We ran HSE06+D3 on C<sub>16</sub>H<sub>10</sub>ZnN<sub>4</sub>O<sub>2</sub> (space group P-1, No. 2) and found that its maximum first-shell O–neighbour separation r<sub>max</sub> is 1.275 Å.